First-principles data

According to r2SCAN ΔSCF on r2SCAN+rVV10 geometries, a surface Mo atom (bonded to H and 10 Mo, and to C and Co of the adsorbate; 0.1 Å above the adsorbate-free surface's top heavy atom) beside intact adsorbed CoCp2 on clean (110) surface of molybdenum (adsorbate coverage of 0.89 per nm²) (remark: its lab check passed, but had no case like this; partly dissociated, with a bond stretched by over 18%) has a Mo 3d5/2 core-level binding energy (CLBE, Fermi-level reference, aligned to one measured peak) of 227.85 eV, an E$_{B}$(Mo 3d5/2) − E$_{B}$(substrate Mo 3d5/2) of -0.04 eV, an initial-state Mo 3d5/2 chemical shift referenced to the substrate signal of 0.10 eV and a ΔBE_final(Mo 3d5/2) vs. substrate peak of -0.14 eV.